At the GGA-PBEsol level, Ta4ReSi2As in I4/mcm shows a formation energy of -0.5 eV per atom.
According to AMSET without the carriers' screening of phonons (r²SCAN's bands fitted to HSE06's, with spin-orbit coupling), In6S7 in P21/m has a polar optical phonon (POP) fraction of intrinsic electron scattering at room temperature of 99 %, an n-type power factor anisotropy at room temperature (AMSET, best-axis peak over worst-axis value at the same doping) of 2.0, an AMSET power factor at room temperature and optimal electron doping along the most favourable axis of 4.7 μW/(cm K²), an n-type electrical conductivity from AMSET at a carrier density of 10¹⁹ cm⁻³ and T = 300 K of 47 S/cm and an electron mobility at n = 10¹⁹ cm⁻³ and 300 K (AMSET) of 30 cm²/Vs.
At the r²SCAN+rVV10, for the best-conducting or the mean polarisation level, ZrN in P63/mmc shows an interband onset energy (interband ε₂ = 1, best-conducting or average polarisation) of 2.02 eV.
At the r²SCAN+rVV10 level, HgMoAsPSe2 in P3m1 shows a bulk modulus B_0 of 39 GPa.
At the r²SCAN level, Sc4As3 in I-43d shows a density of 4.91 g/cm^3, a decomposition energy ΔE_d (compound minus competing phases) of 46 meV per atom, a cohesion energy of 4.89 eV per atom and a DOS at the Fermi level of 0.64 per eV per atom.
According to r²SCAN, Ac3Os in Fddd has a formation energy of -0.1 eV per atom.
According to r²SCAN, the (001) facet of ScZrNb13 in I4mm has a specific surface energy of 1.0 J m-2.
At the r²SCAN+rVV10 level, Re2B3 in R-3m shows a net spin moment of 0.0 μ_B/atom.
At the r²SCAN level, AlTa7N8 in Fm-3m shows a width of the hyperbolic energy window of 0.00 eV, a metric chroma (C*) of 6, a color coordinate L* of 92, a CIE a* of 0.00, a yellowness (b*) of 6 and a principal plasma energy ratio ħω_p,mid/ħω_p,max of 1.
According to r²SCAN, AgPdAuO4 in P2/m has a density of 7.16 g/cm^3, a cohesion energy of 3.40 eV per atom and a DOS at the Fermi level of 0.103 per eV per atom.
According to r²SCAN, SrPo2O2(BO3)2 in R-3m has an ε_inf of 5.31.
At the r²SCAN, from the optical spectrum level, Cu3Ge18O32 in Cm (wavelength: 555, thickness: 200) shows an intraband plasma energy ħω_p of 1.90 eV.